First-principles data

OsReBaP2 (I-4m2) was studied in r²SCAN, where its mean atomic volume equals 20.3 Å³/atom.